First-principles data

Calculations on a surface Si atom (bonded to 3 Si, and to C of the adsorbate; 1.9 Å below the adsorbate-free surface's top heavy atom) beside reacted Hf(MeCp)2Me(OMe) (split into C13H17ClHfO (with Cl from the slab, with no bond to the surface) and CH3 (on Si)) on Si(100)-(2×1) with the dangling bond of every dimer atom saturated by one Cl (0.42 nm⁻² coverage) with PBEsol ΔSCF on r²SCAN+rVV10 geometries (remark: its lab check passed, but had no case like this; other products may be lower) yield a core-level Si 2p3/2 binding energy (from the vacuum level of the adsorbate-free surface, calibrated to one measured line) of 105.08 eV and a core-level Si 2p3/2 binding-energy shift (relative to the substrate's own line) of 0.07 eV.

Calculations on Er on Mg's site in MgZn3Se4 (space group P-43m) (an ordered alloy) with HSE06 + a hydrogenic model with r²SCAN's band mass (remark: the host's gap may be too narrow; this method missed its lab check; 4f levels left out) yield a transition level above valence band (+1/0) of 2.61 eV and a transition level below conduction band (+1/0) of 0.03 eV.

With DFT (r2SCAN), we obtain for a W-for-Al substitution in ordered AlSb0.125As0.875 (space group F-43m) (ordered alloy, 16e site, first shell of 3 As and 1 Sb atoms, mean neighbour distance 2.49 Å) a Bader charge of the W atom (defect charge +1) of 0.88 e and a Bader charge of the W atom (defect charge 0) of 0.77 e.

Calculations on the aqueous WO2(OH)-OWO2OH + OH⁻ reaction (W–O cleavage, WO3 cluster model) (with 2 extra water molecules treated explicitly, 1 mol L⁻¹ etchant, via hydrolysis) with ωB97M-V/C-PCM//B3LYP-D4 (remark: this method missed its lab check; in ωB97M-V/SMD it lies below a neighboring minimum, so is no barrier from that side; includes the metal's uptake of water; the metal may hold too few waters; forms with a further bridge, which can be much lower, were left out) yield a Gibbs energy of the transition state relative to the separated reactants (W-O breaks, 25 °C) of -154.7 kJ/mol.

Calculations on a Bi-for-Al substitution in zinc blende aluminum antimonide with DD-RSH-CAM (remark: spin-orbit coupling matters here, and is left out; a charge may not be stable) yield a transition level above valence band (+2/+1) of 0.24 eV and a transition level below conduction band (+2/+1) of 1.55 eV.

With DFT (r2SCAN), we obtain for an O atom (bonded to 1 In, 1 Ga and 2 Zn; 3.00 Å from the defect) at an O vacancy holding two H (charge +2; as one H on metal and a hydroxyl; the missing O was bonded to 1 In, 1 Ga and 1 Zn; nearest metals Zn at 1.9 Å, Ga at 2.1 Å, In at 2.9 Å, Ga at 3.3 Å and Ga at 3.3 Å) in non-crystalline In–Ga–Zn oxide with [In]:[Ga]:[Zn] = 1:2:1 (remark: such values missed their lab check; a learned potential made the glass) a quadrupole coupling C_Q of ¹⁷O of 2.87 MHz and a field-gradient asymmetry η of 0.79.

With DD-r²SCAN + one-dimensional multiphonon theory with HSE06 coupling, we obtain for a Ga-for-Sn substitution in rutile tin dioxide (space group P42/mnm) (spin state with total moment 2 μB for defect charge +1 and 1 μB for defect charge 0, metastable form of the defect at charge 0) (remark: from an extrapolated curve; such values missed their lab check badly, and real capture can be far faster) a direct multiphonon capture cross-section at 300 K (hole capture at charge 0) of 1.2e-14 cm².

With HSE06-D3//r²SCAN+rVV10, we obtain for hexafluoroacetylacetone (enol) adsorbed on bare wurtzite ZnO(10-10) (coverage 0.75 per nm², reacted: split into C5HO2F6 (on Zn) and H (on O), 1 O-H bond opened) (remark: not checked against measurements; other products may be lower) a reactive adsorption energy from the gas (negative if exothermic) of -2.47 eV.

Calculations on the ligand redistribution TiH3F(g) + AlH3(g) → TiH4(g) + AlH2F(g) with r²SCAN-D4//ωB97X-D3(BJ) (remark: not checked against measurements) yield a reaction enthalpy at 298 K of 65.5 kJ/mol.

With HSE06 on r²SCAN geometries, we obtain for a Ga atom (neighbours O at 1.84, 1.90 and 1.94 Å; H at 1.53 Å; nearest metal Ga at 3.02 Å; 1.53 Å from the defect) at an O vacancy holding one H (charge -1; as H on metal; the missing O was bonded to 3 Ga; nearest metals Ga at 1.6 Å, In at 2.2 Å, Ga at 2.3 Å, Ga at 2.9 Å and Ga at 3.4 Å) in a-InGaO (In:Ga = 1:2) (remark: such values missed their lab check; a learned potential made the glass; metals trap two of the electrons, and in HSE06 such forms are almost never as stable as charge +1) a quadrupole coupling C_Q of ⁷¹Ga of 26.5 MHz and a field-gradient asymmetry η of 0.64.

Calculations on Cl substituting for Si at the Σ3 (112)[1-10] symmetric tilt grain boundary in fluorite CoSi2 (one solute atom per 1.04 nm²) with RPBE (remark: not checked against measurements) yield a segregation energy from a substitutional site in bulk CoSi2 (negative if bound) (most stable site) of -0.99 eV.

With hybrid DFT (HSE06), we obtain for an O-containing As vacancy near the interface of Al2O3 on an Ga-terminated GaAs(001) surface (1.7 Å inside GaAs from interface 1, the cation-terminated top GaAs (001) surface capped by Al2O3) (remark: one site in one model) a net spin moment (charge state +1) of 0.00 μB, a length of the O atom's shortest bond, to Ga (charge state +1) of 1.832 Å and an intrinsic atomic orbital (IAO) charge of the O atom (charge state +1) of -0.81 e.

Calculations on lanthanum-doped HfO2 in the polar Pca2_1 phase, La on 6.25% of cation sites with compensating V_O on 1.56% of O sites (coherent with the (111) plane of the polar phase at -1% biaxial strain, in its own most stable orientation, one SQS supercell (Hf30La2O63)) with DFT (r2SCAN) (remark: not checked against measurements) yield a shortest edge of the pseudocubic cell of 5.040 Å, a middle edge of the pseudocubic cell of 5.098 Å and a longest edge of the pseudocubic cell of 5.254 Å.

With HISS, we obtain for N on O's site next to a vacancy of O in β-Ga2O3 (space group C2/m) (on the O site with 4 Ga neighbours at a mean 2.01 Å and the O site with 4 Ga neighbours at a mean 2.01 Å, net spin 1 μB at charge +2 and 0 μB at charge +1, in a metastable form at charge +2) (remark: such values missed their lab check) a relaxation energy (charge +2, from the geometry of charge +1) of 1.61 eV, a Huang Rhys factor (charge +2, from the geometry of charge +1) of 46, an effective phonon energy (charge +2, along the +2/+1 configuration coordinate) of 31 meV, a relaxation energy (charge +1, from the geometry of charge +2) of 1.74 eV, a Huang Rhys factor (charge +1, from the geometry of charge +2) of 39 and an effective phonon energy (charge +1, along the +2/+1 configuration coordinate) of 40 meV.

Calculations on an In atom (bonded to 6 O; 3.41 Å from the defect) at an O vacancy holding two H (charge 0; as two H on metals; the missing O was bonded to 2 In and 1 Ga; nearest metals Ga at 1.9 Å, In at 2.0 Å, In at 2.1 Å, In at 3.4 Å and In at 3.8 Å) in a-InGaO (In:Ga = 2:1) with DFT (r2SCAN) (remark: such values missed their lab check, which had only other elements; a learned potential made the glass; the structure isn't a minimum in HSE06; includes a lasting rearrangement of the glass) yield a quadrupole coupling C_Q of ¹¹⁵In of 322 MHz and a field-gradient asymmetry η of 0.82.

Calculations on a Zn atom (neighbours O at 1.97, 2.00 and 2.02 Å; H at 1.69 Å; nearest metal Zn at 2.91 Å; 1.69 Å from the defect) at an O vacancy holding one H (charge -1; as H on metal; the missing O was bonded to 2 Ga and 2 Zn; nearest metals Ga at 1.8 Å, Zn at 2.1 Å, Zn at 2.1 Å, Ga at 2.4 Å and Ga at 3.3 Å) in a-GaZnO (Ga:Zn = 2:1) with r²SCAN ΔSCF (remark: not checked against measurements; a learned potential made the glass; metals trap two of the electrons; includes a lasting rearrangement of the glass; without the cell's charged background, about 0.2 eV higher per unit of positive charge) yield a core-level Zn 2p binding-energy shift (relative to its element's mean in the defect-free film) of 0.46 eV.

Calculations on an ordered monolayer of the carboxylic acid C5H10O2 (R-COOH → RCOO* + ½ H2, R = butyl) on bare TiC(100) (3.57 molecules per nm², 1 per cell) with optB88-vdW on rev-vdW-DF2 geometries (remark: not checked against measurements; noisy by about 0.05 eV) yield a work function of the uncoated surface of 4.70 eV.

Calculations on the reaction Ti(N(CH3)2)2Cl2* + SiI3* → Ti(N(CH3)2)2Cl* + SiClI3* on Si/Ti-terminated C54-TiSi2(131) (axes a < b < c) with r²SCAN+rVV10//rev-vdW-DF2 (remark: the same calculation in rev-vdW-DF2 missed its lab check; close to its periodic image, so may depend on the cell's size; the barrier may be far too high, as the top wasn't joined to the reactant; no saddle, as the path falls straight to the products; a reactant or product has no intact minimum) yield an energy of the proposed path's top above the separately adsorbed reactants of 1.60 eV.

Calculations on C on O's site next to La on Hf's site in monoclinic HfO2 (space group P21/c) (on the O site with 4 Hf neighbours at a mean 2.20 Å, net spin 1 μB at charge 0 and 0 μB at charge -1) with HISS (remark: such values missed their lab check) yield an emission width at 0 K (electron capture at charge 0) of 0.53 eV.

With HSE06 on r²SCAN geometries, we obtain for an O atom (bonded to 3 Ga; 2.76 Å from the defect) at an O vacancy holding one H (charge -1; as H on metal; the missing O was bonded to 3 Ga and 1 Zn; nearest metals Ga at 1.6 Å, Ga at 1.7 Å, Ga at 2.3 Å, Zn at 2.6 Å and Ga at 3.4 Å) in a-GaZnO (Ga:Zn = 5:1) (remark: such values missed their lab check; a learned potential made the glass; metals trap two of the electrons) a quadrupole coupling C_Q of ¹⁷O of 6.15 MHz.

With r²SCAN+rVV10//rev-vdW-DF2, we obtain for atomic H adsorbed on Al-terminated Al3Ti(110) precovered with 8.6 CH3 per nm² (1.4 nm² cell) (remark: the same calculation in rev-vdW-DF2 missed its lab check on clean surfaces; the surface itself rearranges; the layer rearranges into a lower form than its reference; the layer is metastable) a formation energy (against H2(g)) of -0.37 eV and a change in adsorption energy from the clean surface (positive if weaker) of -0.19 eV.

Calculations on the N-W pair (N_{O}–W_{Hf}) in ordered Hf0.5Zr0.5O2 (space group Pc) (atomically ordered alloy, global-minimum geometry for each charge state q) with hybrid DFT (HSE06) (remark: the supercell may bias an open shell's anisotropy; not checked against measurements) yield a slope of the formation energy with tensile biaxial strain in the (001) plane (charge -1, Fermi level at the valence band top) of 16 meV/% and a slope of the formation energy with tensile strain under uniaxial stress along [100] (charge -1, Fermi level at the valence band top) of 35 meV/%.

With RPBE//r²SCAN+rVV10, we obtain for the reaction O(surface) + Cl2(g) → 2 Cl(surface) + 1/2 O2(g) on initially pristine α-MoO3(010) after substitution of 2 Cl for each of 0.8 O atoms per nm² (cell area 1.29 nm²) (remark: not checked against measurements; a rebuilt layer, which a real surface needn't reach; the slab may be too thin) a mean reaction energy (from zero up to this coverage) of 1.61 eV.

With DFT (r2SCAN), we obtain for cleavage along a (111) plane doped with Se at Rh sites in rhodium (space group Fm-3m) (4.0 Se atoms/nm² (1 per 4 primitive surface cells), charge-neutral supercell, cleaved between atomic layers 2.19 Å apart) (remark: r2SCAN probably overstates the clean faces' magnetism) a rigid separation energy (at a rigid opening of 0.25 Å) of 0.328 J/m², a rigid separation energy (at a rigid opening of 0.45 Å) of 0.818 J/m², a rigid separation energy (at a rigid opening of 0.65 Å) of 1.324 J/m², a rigid separation energy (at a rigid opening of 0.9 Å) of 1.881 J/m², a rigid separation energy (at a rigid opening of 1.4 Å) of 2.660 J/m² and a rigid separation energy (at a rigid opening of 2.2 Å) of 3.223 J/m².